Calculated properties

Ge1 Se3 Sn2 Te1 (space group P1), 46% unlike-species pairs, P1 ordering by DFT (LDA) (remark: doubtful: it includes the strain energy of another functional's geometry) → energy difference ΔE with respect to the Cm ordered configuration 1.167 meV/atom
Cu2 Ge1 S3 Te1 Zn1 (space group Cm), 50% unlike-species pairs, P1 ordering by DFT (r2SCAN) → energy difference ΔE with respect to the Cm ordered configuration 0.130 meV/atom
FeCo2Ni2Pt (space group Amm2), Amm2 order with 50% unlike pairs by PET-OMat-S (machine-learned potential) → energy difference ΔE with respect to the Cm ordered configuration 8.436 meV/atom
Be1 Se2 Zn1 (space group Cc) by hybrid DFT (HSE06) → energy difference ΔE with respect to the Cm ordered configuration 0.046 meV/atom
ordered GaSe₀.₂₅S₀.₇₅ (space group Pm) by BLYP (remark: doubtful: it includes the strain energy of another functional's geometry) → energy difference ΔE with respect to the Cm ordered configuration -2.398 meV/atom
Cu2HgGeSe3Te (space group Ama2) by DFT (r2SCAN) → energy difference ΔE with respect to the Cm ordered configuration 6.577 meV/atom
MgAgInSe2S (space group P1), P1 order with 56% unlike pairs by DFT (PBEsol) → energy difference ΔE with respect to the Cm ordered configuration -14.41 meV/atom
ordered GeSe₀.₂₅S₀.₇₅ (space group Pm), 50% unlike-species pairs, Pm ordering by rev-vdW-DF2 → energy difference ΔE with respect to the Cm ordered configuration -1.585 meV/atom
Ag2 Hg1 S3 Se1 Sn1 (space group Pc) by DFT (LDA) (remark: doubtful: it includes the strain energy of another functional's geometry) → energy difference ΔE with respect to the Cm ordered configuration 65.75 meV/atom
Bi2 Ge2 Te5 (space group P1), 56% unlike-species pairs, P1 ordering by DFT (LDA) (remark: doubtful: it includes the strain energy of another functional's geometry) → energy difference ΔE with respect to the Cm ordered configuration 0.185 meV/atom
Ga2Te2ClBr (space group P-1), P-1 order with 100% unlike pairs by r²SCAN+D4 → energy difference ΔE with respect to the Cm ordered configuration -0.365 meV/atom
Cd1 In1 Li1 Se1 Te2 (space group P1), 50% unlike-species pairs, P1 ordering by DFT (PBEsol) → energy difference ΔE with respect to the Cm ordered configuration 26.58 meV/atom
Nb1 O6 Pb1 Ta1 (space group P1̄), 67% unlike-species pairs, P1̄ ordering by sX-LDA (remark: doubtful: it includes the strain energy of another functional's geometry) → energy difference ΔE with respect to the Cm ordered configuration -0.227 meV/atom
Al1 Ga3 S2 Se1 Te1 (space group P1), 50% unlike-species pairs, P1 ordering by BEEF-vdW (remark: doubtful: it includes the strain energy of another functional's geometry) → energy difference ΔE with respect to the Cm ordered configuration 13.60 meV/atom
Au3 In2 Ni2 Pd2 (space group P1̄), 43% unlike-species pairs, P1̄ ordering by SG4 (remark: doubtful: it includes the strain energy of another functional's geometry) → energy difference ΔE with respect to the Cm ordered configuration -13.88 meV/atom
Ag2 Cd1 Se3 Sn1 Te1 (space group Amm2) by DFT (r2SCAN) → energy difference ΔE with respect to the Cm ordered configuration 35.90 meV/atom
Ag1 Au5 Hg1 Pd2 (space group P1̄), 100% unlike-species pairs, P1̄ ordering by DFT (LDA) (remark: doubtful: it includes the strain energy of another functional's geometry) → energy difference ΔE with respect to the Cm ordered configuration -0.934 meV/atom
ordered Mg₀.₅Hg₀.₅Se (space group Pm) by PET-OMAD-S (machine-learned potential) → energy difference ΔE with respect to the Cm ordered configuration 0.835 meV/atom
Pd1 Pt1 S1 Se3 (space group P1̄), 42% unlike-species pairs, P1̄ ordering by DFT (LDA) (remark: doubtful: it includes the strain energy of another functional's geometry) → energy difference ΔE with respect to the Cm ordered configuration 4.682 meV/atom
Ba1 O5 Sr1 Y2 (space group P1̄), 100% unlike-species pairs, P1̄ ordering by DFT (LDA) (remark: doubtful: it includes the strain energy of another functional's geometry) → energy difference ΔE with respect to the Cm ordered configuration -3.768 meV/atom
B2 Ba1 Na2 O6 Sr1 (space group C2/m), 40% unlike-species pairs, C2/m ordering by DFT (PBEsol) → energy difference ΔE with respect to the Cm ordered configuration -0.670 meV/atom
Ag2CdGeSSe3 (space group Amm2) by DFT (PBEsol) → energy difference ΔE with respect to the Cm ordered configuration 2.635 meV/atom
Cu2 In2 Mg1 S5 (space group Cc) by CAM-B3LYP (remark: doubtful: it includes the strain energy of another functional's geometry) → energy difference ΔE with respect to the Cm ordered configuration -1.665 meV/atom
Ag3 Au1 Sb4 Te4 (space group P1), P1 ordering by hybrid DFT (HSE06) (remark: doubtful: it includes the strain energy of another functional's geometry) → energy difference ΔE with respect to the Cm ordered configuration -0.473 meV/atom